Simulation summary

rupture of the Si–O linkage of Si(OH)₃-OSiH₃ (a molecular model of SiO₂) in water on attack by HO₂⁻ (whose O–O linkage stays intact), microsolvated by 3 extra waters, 1 mol/L etchant, associative route by ωB97M-V/C-PCM//B3LYP-D4 (remark: this method missed its lab check) -> Gibbs free energy barrier at 25 °C (largest rise from the reactants or any preceding minimum) 60.1 kJ mol⁻¹, log10 k (Eyring, per bond, k in s⁻¹, 25 °C, 1 M etchant) 2.3
a-HfO₂ (6.7 OH/nm²), tetrakis(ethylmethylamido)hafnium adsorbed on a full inhibitor layer of acetylacetone (enol) (bound by Hacac + OH* → C5H7O2* + H2O; 3.3 per nm²), less one molecule per cell,, 1.19 nm² supercell, gas pressure 10 Pa by transition-state theory on optB88-vdW//r2SCAN+rVV10 (remark: not checked against measurements; crowded by its periodic images; one patch of a glass that a learned potential made; with estimated vibrations) -> log10 θ_mol,eq (fractional, non-reactive) at 250 °C -4.7
amorphous SiO2 with 4.1 OH per nm², reaction [C6H4N3]* + MoCl5 → Cl* + [C6H4N3]MoCl4 at a full inhibitor layer of benzotriazole (bound by benzotriazole + OH* → C6H4N3* + H2O; 2.1 per nm²), less one molecule per cell,, 1.45 nm² cell, gas at 10 Pa by transition-state theory on r2SCAN+rVV10 (remark: not checked against measurements; from a constrained structure, not a true saddle; one patch of a glass that a learned potential made; the reference layer relaxed to a lower form; the slab has a lower form; with estimated vibrations) -> log10 of the prefactor of the reaction from the adsorbed state in s⁻¹ at 400 °C 13.2, common logarithm of the forward reaction rate coefficient (per second, from the adsorbed state) at 400 °C -1.5
Si₀.₅Ge₀.₅ (100) (2x1, H termination, 1 H/dimer atom), reaction Si-H* + MoO2Cl2 → Si-MoO2Cl* + HCl (ligand exchange on a hydrogen-ended surface), A = 1.22 nm² per surface cell by transition-state theory on r2SCAN+rVV10 (remark: not checked against measurements; one random arrangement of the alloy) -> log10(k/s⁻¹) from the adsorbed state at 300 °C 2.3, log10(k/s⁻¹) from the adsorbed state at 400 °C 3.9
Ru(0001) with 1 ML of H in fcc sites, C atom (bonded to H and 2 N; C-N 1.33 to 1.35 Å) of intact adsorbed 1,2,4-triazole, surface concentration Γ = 0.99 nm⁻² by RPBE ΔSCF on r2SCAN+rVV10 geometries (remark: its lab check passed, but had no case like this) -> carbon 1s electron binding energy below the Fermi level after calibration against a single experimental peak 285.83 eV
gaseous In(CH2tBu)Cl2⁺, doublet, cation of: dichloro(neopentyl)indium by ωB97X-D3(BJ) (remark: the ion is at best metastable) -> In partial atomic charge (Hirshfeld) 0.74 e, Hirshfeld charge on the neopentyl ligand 0.48 e, partial charge per Cl atom (Hirshfeld) -0.12 e, Hirshfeld spin population on the In atom 0.14, Hirshfeld spin population on the neopentyl ligand 0.70, unpaired spin population on each chlorine from Hirshfeld analysis 0.07
cyclo-CCCH₂CH₂CCCH₂CH₂ adsorption structure on Ir(211) by rev-vdW-DF2 (remark: this method missed its lab check) -> formation energy referenced to gas-phase CH₄ and H₂ 6.42 eV
B1-SrO/B1-BaO (001) superlattice, 3/1 periodicity in cation planes, stress-free P4/mmm structure, pseudocubic frame with a ≤ b by PBEsol (remark: the same calculation in PBEsol on the r2SCAN+rVV10 structure missed its lab check) -> electronic dielectric constant along a 3.99, high-frequency dielectric constant along b 3.99, cc component of the high-frequency dielectric tensor ε∞ 3.97
amorphous Si3N4 with 4.3 NH2 and 4.3 NH per nm², reaction [C4H8O]* + Ru(tmm)(CO)3 → [C4H8O]Ru(tmm)(CO)2* + CO (Ru(tmm)(CO)3 = tricarbonyl(trimethylenemethane)ruthenium) at a full inhibitor layer of butanal (bound by butanal → C4H8O*; 0.9 per nm²), 1.16 nm² cell by r2SCAN+rVV10 (remark: not checked against measurements; a spectator ligand has slipped on or left its metal; its edge-sharing tetrahedra may be unusually reactive; one patch of a glass that a learned potential made; the slab has a lower form) -> transition-state level, with the zero of energy at the separated reactants 2.26 eV, barrier height measured from the adsorbed state 3.02 eV, adsorbed-product state energy with respect to the isolated reactants 2.08 eV, overall energy change of reaction from isolated reactants to isolated products 2.08 eV
gas-phase dissociative ionization e⁻ + Ni(CO)2(thf) → Ni(CO)2 + THF⁺ + 2 e⁻, thf: tetrahydrofuran by r2SCAN-D4//ωB97X-D3(BJ) (remark: not checked against measurements) -> 0 K thermochemical limit for the reaction 9.87 eV
GaN (wurtzite), B content 16.7% of cation sites, fully relaxed, single Ga₄₀B₈N₄₈ SQS, single domain by HSE06 (remark: not checked against measurements) -> stiffness coefficient C11 410 GPa, stiffness coefficient C12 142 GPa, stiffness coefficient C13 102 GPa, stiffness coefficient C33 408 GPa, stiffness coefficient C44 112 GPa
amorphous Ga2O3, O atom (bonded to 3 Ga; 3.89 Å from the defect) at an O vacancy (charge +2; the missing O was bonded to 2 Ga; nearest metals Ga at 2.4 Å, Ga at 2.7 Å, Ga at 3.0 Å, Ga at 3.3 Å and Ga at 3.5 Å) by HSE06 on r2SCAN geometries (remark: such values missed their lab check; a learned potential made the glass) -> ¹⁷O C_Q 5.32 MHz
H interstitial near the Si(001) interface with Si₄O₅N₂, 0.4 Å into Si, measured from interface 2, 1 Si bonds (q = +1), 1 Si bonds (q = -1) by HSE06 (remark: one site in one model; this method missed its lab check) -> isotropic part of the 29Si hyperfine tensor at the atom with the largest spin, charge state 0 -289.8 MHz
a-Mo₂C, non-spin-polarized by r²SCAN (remark: not checked against measurements; a learned potential made the glass; rough, from one cell) -> bulk modulus 280 GPa
Cu(1 1 0) slab (Fm3̄m), without surface reconstruction by r2SCAN+rVV10 on rescaled PBEsol geometries (remark: not checked against measurements) -> γ_surf 2.09 J/m2; vs experiment: Cu (Fm-3m): mean surface energy = 1.65 J/m² (solid-vapor)
CH₃NH₂ adsorbate on IrSi(011) with Si termination, indexed with axes b < a < c by r2SCAN+rVV10//rev-vdW-DF2 (remark: the same calculation in rev-vdW-DF2 missed its lab check on binding energies) -> harmonic Gibbs free energy of adsorption at 10 Pa and 200 °C -0.54 eV, harmonic Gibbs free energy of adsorption at 10 Pa and 300 °C -0.30 eV, harmonic Gibbs free energy of adsorption at 10 Pa and 400 °C -0.05 eV
bare Mo(110) versus 4H-SiC(0001), with one OH on each top Si atom, initial uptake of MoO2Cl2 with no inhibitor, under 10 Pa of precursor by transition-state theory on optB88-vdW//r2SCAN+rVV10 (no better than guessing on published processes) (remark: r2SCAN+rVV10 missed its lab check on sticking probabilities; first steps on ideal surfaces, not a film's selectivity; this approach missed its lab check on selectivity; uptake on Mo(110) may be too high; uptake on hydroxylated SiC is rough) -> log10(rate on Mo(110) / rate on hydroxylated SiC) at 250 °C 8.5, log10(rate on Mo(110) / rate on hydroxylated SiC) at 400 °C 7.9, log10(rate on Mo(110) / rate on hydroxylated SiC) at 550 °C 7.5
amorphous hydrogenated silicon carbonitride (a-SiCN:H) containing 39 at.% hydrogen (Si₃₆N₂₂C₂₈H₅₄ model), one CO molecule, migration saddle point at a single cell's bottleneck, within a ring of 13 Si, 10 C and 3 N, nearest atom of the unperturbed glass 1.81 Å from the center, O–H the shortest contact at 2.27 Å by r2SCAN+rVV10 (remark: the glass is a bond-switching model; for the intact gas, which may also react with the glass) -> molecular Bader charge -0.03 e, bond length of the molecule 1.138 angstrom, Δr_max of the host atoms 0.94 angstrom, host strain energy 0.26 eV
capture of a free electron by vapor-phase W(C₆H₆)₂ with dissociation to W(C₆H₆)⁻ + C₆H₆ by B2GP-PLYP-D3(BJ)//ωB97X-D3(BJ) (remark: not checked against measurements; a ground state's spin is unsure) -> 0 K thermochemical limit for the reaction 3.47 eV
alpha-BeO, boron replacing beryllium, most stable geometry for each charge state by HSE06 (remark: not checked against measurements) -> transition level ε(1−/3−) measured from the VBM 8.45 eV, pressure coefficient of ε(-1/-3) − EV 45 meV/GPa, pressure coefficient of EC − ε(-1/-3) 5 meV/GPa
gas-phase reaction WCl5 → WCl4 + Cl by rev-vdW-DF2//PBE0-D3(BJ) (remark: spin-orbit coupling is treated only roughly) -> enthalpy of reaction at 298 K 302.4 kJ mol⁻¹
an isolated pair of neutral Sr and Zr atoms, lowest electronic state found, head-on collision, by centre-of-mass energy by scalar-relativistic PBE0 (remark: not checked against measurements) -> distance of closest approach at 1 eV 2.253 angstrom, distance of closest approach at 3 eV 2.033 angstrom, distance of closest approach at 10 eV 1.745 angstrom, distance of closest approach at 30 eV 1.476 angstrom, distance of closest approach at 100 eV 1.176 angstrom, distance of closest approach at 300 eV 0.908 angstrom
gaseous SiMe3I⁻, doublet, in loosely held pieces, anion of: iodotrimethylsilane by ωB97X-D3(BJ) (remark: the ion is at best metastable) -> d_min(Si–C) 1.877 angstrom, r(Si-I) 4.302 angstrom
gas-phase ligand exchange Ir(acac)(CO)2 + AlCl3 → IrCl(CO)2 + Al(acac)Cl2, acac: acetylacetonate by PW6B95-D3(BJ)//ωB97X-D3(BJ) (remark: not checked against measurements) -> H(TS) − ΣH(isolated starting reactants) at 298 K for step 1 of 2 on the singlet path -84.3 kJ mol⁻¹